Calculated properties

Crystal, Space group, System, Method, Remark, Result
C1 Hf1 Si1 Zr1, -, "slab model of the (110) surface, ≈12-Å-thick layer, indices in the ordered crystal's lattice basis", MS-B86bl, -, density of states within about 0.2 eV of the Fermi level 0.217 states/eV per atom
ordered Sc0.25Ga0.25Al0.5N, "Cmmm, No. 65", "Ge replacing Ga (Ge_Ga), 1-in-4 replacement", HSE06 hybrid DFT, doubtful: it includes the strain energy of another functional's geometry, substitution energy 2.6 eV